Ru(0001) (clean surface), reaction [C4H7O2]* + Hf(NMe2)4 → NMe2* + [C4H7O2]Hf(NMe2)3* (Hf(NMe2)4 = tetrakis(dimethylamido)hafnium) at a full inhibitor layer of butanoic acid (bound by nPrCOOH → C4H7O2* + ½ H2; 6.3 per nm²), 1.57 nm² surface unit cell, gas-phase pressure of 10 Pa / transition-state theory on r2SCAN+rVV10 (remark: not checked against measurements; a surface atom is drawn up, over an unknown barrier; from a constrained structure, not a true saddle; the final products' energy is unknown; with estimated vibrations) / lg(r_net / s⁻¹) per site, competing pathways excluded, T = 150 °C: -107.0 / lg(r_net / s⁻¹) per site, competing pathways excluded, T = 250 °C: -87.8 / lg(r_net / s⁻¹) per site, competing pathways excluded, T = 350 °C: -74.8